amorphous InGaZnO4 (cooled at 270 K/ps), O atom (bonded to 1 In and 2 Ga at 1.86 to 2.12 Å), defect-free, quenched sample 6 by r²SCAN with semicore states (remark: such values missed their lab check; a learned potential made the glass) => C_Q (e²qQ/h) of ¹⁷O 5.54 MHz